First-principles data

Crystal	System	Functional	Remark	In 3d5/2 BE shift from the substrate signal [eV]	Initial-state contribution to the In 3d5/2 core-level shift relative to the substrate peak [eV]	Relaxation contribution to the In 3d5/2 chemical shift with respect to the substrate peak [eV]
fluorinated bixbyite In₂O₃(111) slab with 10.1 F atoms per nm² of surface	surface In atom (bonded to 4 F and 3 O; 2.1 Å below the surface's top heavy atom)	r2SCAN ΔSCF on r2SCAN+rVV10 geometries	its lab check passed, but had no case like this; one of several forms of this termination	1.04	0.65	0.39
InGaZnO₄ (amorphous, 6.9 surface OH per nm²)	surface In atom (bonded to 4 O, and to Cl of the adsorbate; 1.3 Å below the adsorbate-free surface's top heavy atom) beside reacted HCl (split into Cl (on In) and H (on O)), coverage 0.86 per nm²	r2SCAN ΔSCF on r2SCAN+rVV10 geometries	its lab check passed, but had no case like this; one small patch, and a learned potential made the glass; the surface is metastable, as it has a lower form; other products may be lower	0.66	0.42	0.24